Calculated properties

Si substituting for Mo at the coincidence interface of tetragonal MoSi2(110) with Ti(0001), one antisite atom per 0.71 nm², matched at 4:9 surface cells, rotated by 0.1°, Ti strained by 2.8% and 2.5% by GGA-PBEsol (remark: the same calculation in r2SCAN missed its lab check; an idealized interface, with no sites tried inside the Ti; the conductor would break within itself first) => Rice-Wang change in the work of separation per antisite atom (negative if embrittling) (antisite atom on the Ti fracture surface) 0.02 eV
Al on the Ru site at the coincidence interface between RuAl(110) and N-terminated TiN(111), 13:21 surface-cell coincidence at 11.3° rotation, TiN strained by 1.7% and -1.2%, one antisite atom per 1.64 nm² by r²SCAN (remark: this method missed its lab check; an idealized interface, with no sites tried inside the TiN; the host has moments that may be an artifact) => Rice-Wang change in the work of separation per antisite atom (negative if embrittling) (antisite atom on the TiN fracture surface) -0.25 eV, change in the work of separation per area (antisite atom on the TiN fracture surface) -0.02 J/m²